DFT results

We ran PBEsol on tetragonal SnTa2 [I4/mmm, No. 139] and found that its density of states within about 0.2 eV of the Fermi energy is 0.450 states/eV per atom, its average Fermi velocity is 5.039 10⁵ m/s, its shear modulus (VRH average) is 90.74 GPa, its VRH Young's modulus is 232.7 GPa, its elastic stiffness c11 is 262.4 GPa and its elastic stiffness c12 is 149.2 GPa.
We ran r2SCAN on tetragonal AlCrCu [I4mm, No. 107] (remark: not the ground state; doubtful) and found that its density of states within about 0.2 eV of the Fermi energy is 0.579 states/eV per atom, its average Fermi velocity is 3.019 10⁵ m/s, its elastic stiffness c11 is 351.6 GPa, its elastic stiffness c12 is 35.44 GPa, its elastic stiffness c13 is 132.7 GPa and its elastic stiffness c33 is 241.4 GPa.
We ran WC on monoclinic BaHgIn [C2/m, No. 12] and found that its density of states within about 0.2 eV of the Fermi energy is 0.568 states/eV per atom.
We ran PBEsol on rock-salt uranium monobismuthide and found that its density of states within about 0.2 eV of the Fermi energy is 4.034 states/eV per atom, its average Fermi velocity is 0.763 10⁵ m/s, its spin polarization near the Fermi level is 90.86 %, its largest atomic spin magnetic moment is 2.409 μB, its elastic stiffness c11 is 174.1 GPa and its elastic stiffness c12 is 22.36 GPa. Experimentally, UBi (Fm-3m) has an ordered moment of 3 μB (for U, neutron diffraction).
We ran HSE06 on rhombohedral Al4NiRh2 [R-3m, No. 166] ((0001) in-plane biaxial strain of -3%) and found that its density of states within about 0.2 eV of the Fermi energy is 0.193 states/eV per atom, its energy difference ΔE with respect to the unstrained lattice is 27.41 meV per atom and its average in-plane stress (tensile positive) is -10.45 GPa.
We ran PBEsol on rhombohedral Al2Pd3Sn3 [R-3m, No. 166] and found that its density of states within about 0.2 eV of the Fermi energy is 0.370 states/eV per atom.
When monoclinic Ag2Co2Cu3 [Cm, No. 8] is calculated with HSE06, the density of states within about 0.2 eV of the Fermi energy is 0.263 states/eV per atom, the spin polarization near the Fermi level is -12.86 % and the largest atomic spin magnetic moment is 2.079 μB.
When hexagonal GdSiZn [P-6m2, No. 187] is calculated with WC, the density of states within about 0.2 eV of the Fermi energy is 0.473 states/eV per atom, the average Fermi velocity is 4.658 10⁵ m/s, the spin polarization near the Fermi level is -21.24 % and the largest atomic spin magnetic moment is 7.033 μB.
We ran r²SCAN+D3(BJ) on rhombohedral S2Se2SnW [R3m, No. 160] (at a pressure of 4.5 GPa) and found that its density of states within about 0.2 eV of the Fermi energy is 0.126 states/eV per atom.
When Ba3Pd2Cd2 [Immm] is calculated with r2SCAN, the density of states within about 0.2 eV of the Fermi energy is 0.534 states/eV per atom.
When hexagonal AsCa2Cu2P [P-6m2, No. 187] is calculated with LDA, the density of states within about 0.2 eV of the Fermi energy is 0.170 states/eV per atom.
We ran optPBE-vdW on alpha-elemental chromium (applied [001]–[110] shear of +4.5%) and found that its density of states within about 0.2 eV of the Fermi energy is 0.738 states/eV per atom, its average Fermi velocity is 5.140 10⁵ m/s, its energy difference ΔE with respect to the unstrained lattice is 6.838 meV per atom and its shear stress σs is 4.315 GPa.
When orthorhombic InPd5 [Cmmm, No. 65] (applied [010]–[100] shear of +2.4%) is calculated with r2SCAN, the density of states within about 0.2 eV of the Fermi energy is 0.841 states/eV per atom, the energy difference ΔE with respect to the unstrained lattice is 2.267 meV per atom and the shear stress σs is 1.922 GPa.
When monoclinic Hf2S5SeV [Cm, No. 8] (at a pressure of 3 GPa) is calculated with r²SCAN+rVV10, the density of states within about 0.2 eV of the Fermi energy is 0.355 states/eV per atom, the spin polarization near the Fermi level is 87.26 % and the largest atomic spin magnetic moment is 1.254 μB.
When tetragonal Nb5W4 [I4/mmm, No. 139] ((001) in-plane biaxial strain of -1%) is calculated with r2SCAN, the density of states within about 0.2 eV of the Fermi energy is 0.771 states/eV per atom, the energy difference ΔE with respect to the unstrained lattice is 4.363 meV per atom and the average in-plane stress (tensile positive) is -3.691 GPa.
When tetragonal AsPdRh [P4/nmm, No. 129] (uniaxial strain ∥ [100]: +1.6%, transverse dimensions constant) is calculated with LDA, the density of states within about 0.2 eV of the Fermi energy is 0.145 states/eV per atom, the energy difference ΔE with respect to the unstrained lattice is 2.909 meV per atom and the stress along the uniaxial loading direction (positive for tension) is 3.904 GPa.
When orthorhombic CoIr2Mo [Cmcm, No. 63] ((001) in-plane biaxial strain of +1.5%) is calculated with LAK, the density of states within about 0.2 eV of the Fermi energy is 0.849 states/eV per atom.
When Au6Ga [R-3] is calculated with OFR2, the density of states within about 0.2 eV of the Fermi energy is 0.292 states/eV per atom.
When trigonal Al6Cu2NiPt [P3m1, No. 156] ((0001) in-plane biaxial strain of +0.5%) is calculated with PBEsol, the density of states within about 0.2 eV of the Fermi energy is 0.195 states/eV per atom, the energy difference ΔE with respect to the unstrained lattice is 0.601 meV per atom and the average in-plane stress (tensile positive) is 1.377 GPa.
When tetragonal CuF5Fr2 [P4/mmm, No. 123] is calculated with mBEEF (remark: doubtful: the average over energy may be far from the value at the Fermi level itself, and can even change the other way), the density of states within about 0.2 eV of the Fermi energy is 0.363 states/eV per atom.
We ran PBEsol on orthorhombic Ni5Sn [Cmmm, No. 65] and found that its density of states within about 0.2 eV of the Fermi energy is 1.406 states/eV per atom.
When Cr5Ir [P4/mmm] is calculated with SCAN+rVV10 (remark: doubtful), the density of states within about 0.2 eV of the Fermi energy is 0.678 states/eV per atom, the spin polarization near the Fermi level is 74.65 % and the largest atomic spin magnetic moment is 2.466 μB.
When rhombohedral Ta5V2 [R-3m, No. 166] is calculated with LDA, the density of states within about 0.2 eV of the Fermi energy is 1.399 states/eV per atom.
When cubic MgO2Sc6Zn [Fm-3m, No. 225] is calculated with rev-vdW-DF2, the density of states within about 0.2 eV of the Fermi energy is 0.479 states/eV per atom.
When orthorhombic Co5Ni3Ru2 [Amm2, No. 38] is calculated with HSE06, the density of states within about 0.2 eV of the Fermi energy is 0.414 states/eV per atom, the spin polarization near the Fermi level is -30.27 % and the largest atomic spin magnetic moment is 2.090 μB.
We ran PBEsol on tetragonal Pd8Rh [I4/mmm, No. 139] ((001) in-plane biaxial strain of +2.25%) and found that its density of states within about 0.2 eV of the Fermi energy is 2.149 states/eV per atom, its energy difference ΔE with respect to the unstrained lattice is 6.974 meV per atom and its average in-plane stress (tensile positive) is 3.305 GPa.
We ran PBEsol on fluorite-type AuIn2 (under uniaxial strain of -0.75% in the [111] direction) and found that its density of states within about 0.2 eV of the Fermi energy is 0.344 states/eV per atom, its average Fermi velocity is 11.51 10⁵ m/s, its energy difference ΔE with respect to the unstrained lattice is 0.143 meV per atom and its stress along the uniaxial loading direction (positive for tension) is -0.386 GPa.
We ran r²SCAN+SOC on InGa2 [I4/mmm] (+1% biaxial strain in the (001) plane) and found that its density of states within about 0.2 eV of the Fermi energy is 0.402 states/eV per atom and its average Fermi velocity is 14.00 10⁵ m/s.
We ran SCAN on monoclinic MoP2Sb2W [Cm, No. 8] ((001) in-plane biaxial strain of -2.4%) and found that its density of states within about 0.2 eV of the Fermi energy is 0.178 states/eV per atom.
We ran PBEsol on tetragonal AgHfTa [P4/nmm, No. 129] and found that its density of states within about 0.2 eV of the Fermi energy is 0.818 states/eV per atom, its shear modulus (VRH average) is 62.29 GPa, its VRH Young's modulus is 164.3 GPa, its elastic stiffness c11 is 206.8 GPa, its elastic stiffness c12 is 116.6 GPa and its elastic stiffness c13 is 126.4 GPa.
We ran PBEsol on trigonal Al5Rh [P-3m1, No. 164] and found that its density of states within about 0.2 eV of the Fermi energy is 0.457 states/eV per atom.
When NbCo2Cu3Al2 [P3m1] (on the lattice of NbIr2Cu3Al2) is calculated with PBEsol, the density of states within about 0.2 eV of the Fermi energy is 0.817 states/eV per atom.